First-principles data

DFT (r2SCAN) gives NaSr₃Be₃B₃O₉F₄ (R3m, No. 160) a mean on site force constant (Na) of 59 N/m, a mean on site force constant (Sr) of 108 N/m, a mean on site force constant (Be) of 294 N/m, a mean on site force constant (B) of 651 N/m, a mean on site force constant (O) of 363 N/m and a mean on site force constant (F) of 103 N/m.
r²SCAN + spin-orbit coupling predicts that p-type carriers in Ge₄TeSe₃ (Pmn2₁, No. 31) (remark: The undoped crystal's own electrons and holes change the coefficient by 10 μV/K or more up to 10¹⁸ per cm³ at 600 K and up to 10¹⁹ at 900 K, and the second set's often at heavier doping and lower temperature too. Those values hang on the gap, and on giving electrons and holes the same relaxation time. r2SCAN usually makes a gap too narrow. HSE06 gives these bands a gap of 0.81 eV) has a Seebeck coefficient at 900 K (doping 1e+18 per cm³) of 202 μV/K, a Seebeck coefficient at 900 K (doping 1e+19 per cm³) of 428 μV/K, a Seebeck coefficient at 900 K (doping 1e+20 per cm³) of 289 μV/K and a Seebeck coefficient at 900 K (doping 1e+21 per cm³) of 123 μV/K.
PBEsol + spin-orbit coupling predicts that B1 tantalum carbide has a resistivity rise at 300 K of 0.40 % per K, a resistivity at 77 K of 2.3 μΩ cm, a resistivity of 8nm wire along best of three axes at 300 K of 20 μΩ cm, a current weighted mean free path at 300 K of 4.6 nm, a Drude lifetime at 300 K of 4.7 fs and an electronic thermal conductivity by Wiedemann Franz at 300 K of 48 W/(m K).
r²SCAN+rVV10 predicts that ZnBa₂As₂ (Cmc2₁, No. 36) (evaluated at temperature T = 600 K) has a frequency below which heat is carried (50%) of 35 cm-1 and a frequency below which heat is carried (90%) of 103 cm-1.
r²SCAN+rVV10 gives KRb₃S₂ (P4̄m2, No. 115) (evaluated at temperature T = 300 K) a frequency below which heat is carried in 100 nm grains (50%) of 40 cm-1 and a frequency below which heat is carried in 100 nm grains (90%) of 72 cm-1.
DFT (r2SCAN) predicts that CaTi2SnO6 (Amm2) has an elastic constant (C44) of 42.6 GPa, an elastic constant (C55) of 54.7 GPa and an elastic constant (C66) of 100 GPa.
PBEsol+U gives NiMgP₂O₇ (C2, No. 5) a largest longitudinal e of 0.27 C/m², a largest longitudinal d of 3.5 pC/N, a largest shear d of 9.5 pC/N, a size of hydrostatic d of 0.6 pC/N, a largest longitudinal g of 41.3 mV m/N and a largest thickness coupling k2 of 0.4 %.
DFT (r2SCAN) gives ZnSeF (C2, No. 5) (evaluated at temperature T = 300 K) a lattice thermal conductivity (a) of 3.2 W/(m K), a lattice thermal conductivity (b) of 1.7 W/(m K) and a lattice thermal conductivity (c) of 2.5 W/(m K).
PBEsol + spin-orbit coupling gives NiAs-type PtSn (P63/mmc) a plasma energy (a) of 7.7 eV and a plasma energy (c) of 5.4 eV.
HSE06 + spin-orbit coupling gives holes in YInSe2 (R-3m) a Seebeck coefficient at 900 K (doping 1e+18 per cm³) of 455 μV/K, a Seebeck coefficient at 900 K (doping 1e+19 per cm³) of 265 μV/K and a Seebeck coefficient at 900 K (doping 1e+20 per cm³) of 105 μV/K.
r²SCAN+rVV10 predicts that Bi₂Sr₃BaO (I4mm, No. 107) (evaluated at temperature T = 300 K) has a lattice thermal conductivity (a) of 3.2 W/(m K), a lattice thermal conductivity (b) of 3.2 W/(m K) and a lattice thermal conductivity (c) of 1.2 W/(m K).
DFT (r2SCAN) predicts that calcium scandate (Cmcm, No. 63) (evaluated at temperature T = 300 K) has a lattice thermal conductivity within one 100 nm grain (a) of 11 W/(m K), a lattice thermal conductivity within one 100 nm grain (b) of 6.6 W/(m K) and a lattice thermal conductivity within one 100 nm grain (c) of 5.3 W/(m K).
DFT (r2SCAN) gives Y₇LuO₁₂ (I2₁2₁2₁, No. 24) (evaluated at temperature T = 600 K) a frequency below which heat is carried in 100 nm grains (50%) of 67 cm-1 and a frequency below which heat is carried in 100 nm grains (90%) of 161 cm-1.
r²SCAN and r²SCAN+rVV10 predicts that AlInP₂S₈ (P222, No. 16) has a refractive indices for light polarised (along a) of 1.981, a refractive indices for light polarised (along b) of 2.024 and a refractive indices for light polarised (along c) of 1.907.
DFT (r2SCAN) predicts that V₄SiSe₄S₄ (F4̄3m, No. 216) has a volume of 19.7 Å³/atom.
DFT (r2SCAN) predicts that Al₅O₃N₃ (Pmm2, No. 25) (evaluated at temperature T = 600 K) has a median speed (heat carriers along the best direction) of 4.4 km/s and a median lifetime (heat carriers along the best direction) of 6.5 ps.
r²SCAN + spin-orbit coupling gives p-type carriers in AgTeO₃ (P2₁/m, No. 11) a Seebeck coefficient at 300 K (doping 1e+18 per cm³) of 714 μV/K, a Seebeck coefficient at 300 K (doping 1e+19 per cm³) of 516 μV/K, a Seebeck coefficient at 300 K (doping 1e+20 per cm³) of 322 μV/K and a Seebeck coefficient at 300 K (doping 1e+21 per cm³) of 150 μV/K.
r²SCAN+U gives YCrB₂O₆ (R3̄, No. 148) a rms displacement along one axis at 0 K (Y) of 0.037 Å, a rms displacement along one axis at 0 K (Cr) of 0.036 Å, a rms displacement along one axis at 0 K (B) of 0.051 Å and a rms displacement along one axis at 0 K (O) of 0.054 Å.
r²SCAN and r²SCAN+rVV10 predicts that In2AlAs3 (I-4m2) has a refractive indices for light polarised (across c) of 3.256 and a refractive indices for light polarised (along c) of 3.236.
DFT (r2SCAN) gives strontium yttrium niobate (P2₁/c, No. 14) a vibrational free energy (50 K) of 56 meV/atom, a vibrational free energy (100 K) of 54 meV/atom, a vibrational free energy (200 K) of 42 meV/atom, a vibrational free energy (298 K) of 22 meV/atom, a vibrational free energy (600 K) of -77 meV/atom and a vibrational free energy (1000 K) of -266 meV/atom.
DFT (r2SCAN) gives Ca2CdP2 (Cmc21) (at 300 K) a lattice thermal conductivity (a) of 3.6 W/(m K), a lattice thermal conductivity (b) of 2.0 W/(m K) and a lattice thermal conductivity (c) of 2.4 W/(m K).
HSE06 + spin-orbit coupling gives n-type carriers in ullmannite-type IrBiTe a Seebeck coefficient at 900 K (doping 1e+18 per cm³) of -111 μV/K, a Seebeck coefficient at 900 K (doping 1e+19 per cm³) of -526 μV/K, a Seebeck coefficient at 900 K (doping 1e+20 per cm³) of -359 μV/K and a Seebeck coefficient at 900 K (doping 1e+21 per cm³) of -174 μV/K.
DFT (r2SCAN) gives SnPd₂Tm (Fm3̄m, No. 225) a superconducting gap without 4f moments of 0.64 meV, a gap spread without 4f moments of 53 %, a London penetration depth without 4f moments of 58 nm, a coherence length without 4f moments of 100 nm, a Sommerfeld coefficient with phonon enhancement of 7.8 mJ/(K² mol of formula units) and a states of both spins at Fermi level of 0.42 per eV per atom.
r²SCAN and r²SCAN+rVV10 predicts that TaI2Cl2 (Immm) has a static dielectric constant of 7.4.
r²SCAN+rVV10 predicts that C₄H₁₄F₂N₂O₁₀P₂U₂ (P1̄, No. 2) (remark: without LO-TO splitting) has a highest zone-center phonon of 3292 cm-1.
r²SCAN+rVV10 and r²SCAN gives PtSeS (P3m1) a largest shear thickness coupling k2 of 5.6 %, a largest clamped film e31f of 0.43 C/m² and a largest harvesting figure of 1.4 GPa.
DFT (r2SCAN) predicts that Y₂TeO₆ (P2₁/c, No. 14) (evaluated at temperature T = 300 K) has a median free path (heat carriers) of 37 nm, a median speed (heat carriers) of 3.0 km/s and a median lifetime (heat carriers) of 9.8 ps.
DFT (r2SCAN) gives Bi₂Ba₃O₆ (I4/mmm, No. 139) a static dielectric constant of 78.0.
r²SCAN+rVV10 predicts that samarium oxybromide (P4/nmm, No. 129) (evaluated at temperature T = 300 K) has a frequency below which heat is carried (50%) of 68 cm-1 and a frequency below which heat is carried (90%) of 406 cm-1.
r²SCAN + spin-orbit coupling gives p-type carriers in ZrGe₂O₆ (C2/c, No. 15) a Seebeck coefficient at 900 K (doping 1e+18 per cm³) of 825 μV/K, a Seebeck coefficient at 900 K (doping 1e+19 per cm³) of 627 μV/K, a Seebeck coefficient at 900 K (doping 1e+20 per cm³) of 429 μV/K and a Seebeck coefficient at 900 K (doping 1e+21 per cm³) of 234 μV/K.
DFT (r2SCAN) gives SnCaTeO₆ (P312, No. 149) a rms displacement at 298 K (Ca, c) of 0.077 Å, a rms displacement at 298 K (Ca, perpendicular to c) of 0.086 Å, a rms displacement at 298 K (Sn, c) of 0.082 Å, a rms displacement at 298 K (Sn, perpendicular to c) of 0.060 Å, a rms displacement at 298 K (Te, c) of 0.073 Å and a rms displacement at 298 K (Te, perpendicular to c) of 0.057 Å.
r²SCAN + spin-orbit coupling gives electrons in SrIn2P2 (R-3m) (remark: The undoped crystal's own electrons and holes change the coefficient by 10 μV/K or more up to 10¹⁸ per cm³ at 900 K, and the second set's often at heavier doping and lower temperature too. Those values hang on the gap, and on giving electrons and holes the same relaxation time. r2SCAN usually makes a gap too narrow. HSE06 gives these bands a gap of 0.95 eV) a Seebeck coefficient at 900 K (doping 1e+18 per cm³) of -516 μV/K, a Seebeck coefficient at 900 K (doping 1e+19 per cm³) of -387 μV/K, a Seebeck coefficient at 900 K (doping 1e+20 per cm³) of -266 μV/K and a Seebeck coefficient at 900 K (doping 1e+21 per cm³) of -138 μV/K.